Sc3Zr2 [C2/m] by r2SCAN (remark: the magnetic order is undecided) -> net magnetic moment 0.27 μB/atom
Ca2Ag3Zn [Cm] by revTPSS -> net magnetic moment 0.00 μB/atom
monoclinic KAuI3 [P21/c] by r2SCAN+rVV10 -> net magnetic moment 0.00 μB/atom
cubic CsW2O6 [Fd-3m] by PBEsol -> net magnetic moment 0.11 μB/atom